| crystal | symmetry | theory | result | experiment |
|---|---|---|---|---|
| cubic Mg3 Sc1 | Fm-3m, #225 | r²SCAN | density 2.18 g cm⁻³; ΔE vs. competing phases -8 meV per atom; atomization energy per atom 2.32 eV atom⁻¹; density of states at the Fermi energy 0.52 per eV per atom | - |
| orthorhombic Rh2 Sc1 Sn2 | Pmmn, #59 | r²SCAN | density 8.48 g cm⁻³; ΔE vs. competing phases 25 meV per atom; atomization energy per atom 5.06 eV atom⁻¹; density of states at the Fermi energy 0.31 per eV per atom | - |
| cubic N4 Ti2 Zr1 | Fd-3m, #227 | r²SCAN | density 4.94 g cm⁻³; ΔE vs. competing phases 116 meV per atom; atomization energy per atom 6.51 eV atom⁻¹ | - |
| triclinic Cl4 Co5 O11 Te4 | P-1, #2 | r2SCAN+U+rVV10 | density 4.78 g cm⁻³; ΔE vs. competing phases -4 meV per atom | - |
| orthorhombic Ca1 Ge1 Sr1 | Pnma, #62 | r²SCAN | density 3.64 g cm⁻³; ΔE vs. competing phases -32 meV per atom; atomization energy per atom 3.32 eV atom⁻¹ | - |
| cubic O6 Rb2 Te1 Ti1 | Fm-3m, #225 | r²SCAN | density 5.88 g cm⁻³; ΔE vs. competing phases 117 meV per atom; atomization energy per atom 4.52 eV atom⁻¹ | - |
| trigonal As2 Au1 La1 Zn1 | P3m1, #156 | r²SCAN | density 8.03 g cm⁻³; ΔE vs. competing phases 42 meV per atom; atomization energy per atom 3.73 eV atom⁻¹; density of states at the Fermi energy 0.03 per eV per atom | - |
| α-caustic soda | - | r²SCAN | density 2.11 g cm⁻³; ΔE vs. competing phases 9 meV per atom; atomization energy per atom 3.52 eV atom⁻¹ | density 2.03 g/cm³, cohesive energy 999.75 kJ/mol (enthalpy of atomisation at 298.15 K) |
| Hg2SnSiP4 | I-4 | r2SCAN+rVV10 | density 6.07 g cm⁻³; ΔE vs. competing phases 28 meV per atom; atomization energy per atom 3.05 eV atom⁻¹ | - |
| cubic As2 Ca4 S1 | Fd-3m, #227 | r2SCAN+rVV10 | density 2.61 g cm⁻³; ΔE vs. competing phases 160 meV per atom; atomization energy per atom 4.12 eV atom⁻¹ | - |
| KC3O4N3 | C2/m | r2SCAN+rVV10 | density 2.30 g cm⁻³; ΔE vs. competing phases 688 meV per atom; atomization energy per atom 4.88 eV atom⁻¹ | - |
| Y3ZnGa2 | Cmcm | r²SCAN | density 5.49 g cm⁻³; ΔE vs. competing phases 29 meV per atom; atomization energy per atom 3.86 eV atom⁻¹; density of states at the Fermi energy 0.72 per eV per atom | - |
| L21 ThAu$_2$In | - | PBEsol | density 13.91 g cm⁻³; ΔE vs. competing phases -64 meV per atom; density of states at the Fermi energy 0.51 per eV per atom | - |
| triclinic La4 Mg1 Mo2 O12 | P-1, #2 | r2SCAN+U | density 6.17 g cm⁻³; ΔE vs. competing phases 47 meV per atom | - |
| monoclinic Na2 O12 Te4 W1 | C2/c, #15 | r2SCAN+rVV10 | density 5.85 g cm⁻³; ΔE vs. competing phases -17 meV per atom; atomization energy per atom 4.48 eV atom⁻¹ | density 5.66 g/cm³ (X-ray density, X-ray diffraction) |
| hexagonal lanthanum dialuminide (LaAl$_2$) | P6/mmm, #191 | r²SCAN | density 4.16 g cm⁻³; ΔE vs. competing phases 26 meV per atom; atomization energy per atom 4.22 eV atom⁻¹; density of states at the Fermi energy 0.52 per eV per atom | LaAl2 (Fd-3m): density 4.74 g/cm³ (X-ray density) |
| trigonal Ga1 In32 O72 Sc15 | P3, #143 | r²SCAN | density 6.23 g cm⁻³; ΔE vs. competing phases 42 meV per atom; atomization energy per atom 5.31 eV atom⁻¹ | - |
| monoclinic Cu2 S3 Se1 Si1 Zn1 | Cm, #8 | r2SCAN+rVV10 | density 4.46 g cm⁻³; ΔE vs. competing phases 9 meV per atom; atomization energy per atom 3.96 eV atom⁻¹ | - |
| cubic Ag1 Mg2 Sc1 | Fm-3m, #225 | r²SCAN | density 4.23 g cm⁻³; ΔE vs. competing phases 83 meV per atom; atomization energy per atom 2.65 eV atom⁻¹; density of states at the Fermi energy 0.40 per eV per atom | - |
| orthorhombic Cu2 Ni4 P6 Sr3 | Immm, #71 | r²SCAN | density 5.41 g cm⁻³; ΔE vs. competing phases 45 meV per atom; atomization energy per atom 4.25 eV atom⁻¹; density of states at the Fermi energy 0.50 per eV per atom | - |
| trigonal Al15 Ga32 O72 Tl1 | P3, #143 | r²SCAN | density 5.90 g cm⁻³; ΔE vs. competing phases 32 meV per atom; atomization energy per atom 5.34 eV atom⁻¹ | - |
| zeta-Mn2N | Pbcn | r²SCAN | density 6.18 g cm⁻³; ΔE vs. competing phases 38 meV per atom; atomization energy per atom 4.20 eV atom⁻¹; density of states at the Fermi energy 0.35 per eV per atom | Mn2N (phase not stated): density 6.572 g/cm³ (X-ray density) |
| tetragonal lutetium oxide iodide (LuOI) | P4/nmm, #129 | optB86b-vdW | density 7.76 g cm⁻³; ΔE vs. competing phases -86 meV per atom | - |
| Ta2MoS6 | Cm | optB86b-vdW | density 6.41 g cm⁻³; ΔE vs. competing phases 11 meV per atom; density of states at the Fermi energy 0.58 per eV per atom | - |